DFT results

Cu$_{2}$Ni in Fm-3m by GGA-PBE → heat of formation 0.44 eV per atom
InLuSn in Imma by PET-OMAD-S (machine-learned potential) → heat of formation -0.27 eV per atom
HfNbSi2 in Pmc21 by revPBE (remark: doubtful: it includes the strain energy of another functional's geometry) → heat of formation -0.67 eV per atom
C$_{2}$SiTaV$_{2}$ in P3m1 by rev-vdW-DF2 (remark: doubtful: it includes the strain energy of another functional's geometry) → heat of formation -0.58 eV per atom
Ho2CoSi2 in C2/m by GGA-PBE → heat of formation -0.77 eV per atom
As$_{2}$In$_{4}$PSb in Pmm2 by PBE+D4 (remark: doubtful: it includes the strain energy of another functional's geometry) → heat of formation -0.11 eV per atom
O$_{6}$Pb$_{2}$TiZr in P4/mcc by GGA-PBEsol → heat of formation -2.43 eV per atom
AlAsBN in R3m by GGA-PBEsol → heat of formation -0.61 eV per atom
In2GaAlP4 in Cm by GGA-PBEsol → heat of formation -0.31 eV per atom
InCuO in Cmme by GGA-PBEsol → heat of formation -0.45 eV per atom
LiZn in R-3m by PET-OMat-S (machine-learned potential) → heat of formation -0.12 eV per atom
LaLuMgO$_{4}$ in I4mm by GGA-PBEsol → heat of formation -3.17 eV per atom
Ru2CoSn in P42/mmc by r²SCAN (remark: doubtful: it includes the strain energy of another functional's geometry) → heat of formation 0.13 eV per atom
AlGd$_{3}$S$_{4}$Se$_{2}$ in Cmc2$_{1}$ by PBE+U → heat of formation -2.04 eV per atom
rock salt BrK in Fm-3m by WC → heat of formation -1.85 eV per atom; vs experiment: formation enthalpy -393.8 kJ/mol (single crystal, 298.15 K, solution calorimetry)
Ga3Al2P2Sb3 in Cm by r²SCAN+rVV10 (remark: doubtful: it includes the strain energy of another functional's geometry) → heat of formation -0.32 eV per atom
β-NiZn in Pm-3m by GGA-PBEsol → heat of formation -0.26 eV per atom
Si$_{4}$Ti$_{3}$Zr in Pmm2 by GGA-PBE (remark: doubtful: it includes the strain energy of another functional's geometry) → heat of formation -0.52 eV per atom
AsIn$_{2}$P in Pmn2$_{1}$ by PET-OMAD-S (machine-learned potential) → heat of formation -0.20 eV per atom
Be2Os in P63/mmc by GGA-PBEsol → heat of formation -0.26 eV per atom
Cd$_{2}$S$_{3}$Zn in P3m1 by MS2 (remark: doubtful: it includes the strain energy of another functional's geometry) → heat of formation -0.67 eV per atom
Ga4N3P in P-6m2 by DFT-LDA → heat of formation 0.12 eV per atom
Ge$_{3}$Sn in P2$_{1}$/m by r²SCAN → heat of formation 0.10 eV per atom
Sc$_{5}$Sn$_{3}$ in P6$_{3}$/mcm by optB88-vdW (remark: doubtful: it includes the strain energy of another functional's geometry) → heat of formation -0.70 eV per atom
CaCd$_{2}$Mg$_{2}$O$_{6}$Zn in Cm by MACE-MPA-0+D3(BJ) (machine-learned potential) → heat of formation -2.08 eV per atom
NbS$_{3}$Se$_{3}$Sn$_{2}$ in P3m1 by r²SCAN (remark: doubtful: it includes the strain energy of another functional's geometry) → heat of formation -0.60 eV per atom
AlMoNiW in F-43m by r²SCAN (remark: doubtful: it includes the strain energy of another functional's geometry) → heat of formation 0.06 eV per atom
GaSnSr in P6$_{3}$/mmc by MACE-MPA-0 (machine-learned potential) → heat of formation -0.56 eV per atom
AlCu$_{2}$Ti$_{3}$ in Pmmn by AM05 (remark: doubtful: it includes the strain energy of another functional's geometry) → heat of formation -0.20 eV per atom
Ir2PtPdSi4 in Pm by r²SCAN (remark: doubtful: it includes the strain energy of another functional's geometry) → heat of formation -0.72 eV per atom
Ge3ZrTi2O9 in P4/mmm by GGA-PBEsol → heat of formation -2.05 eV per atom
Co2P in Fm-3m by PET-OMat-S (machine-learned potential) → heat of formation -0.59 eV per atom; vs experiment: Co2P (Pnma): formation enthalpy -45 kcal/mol (298 K)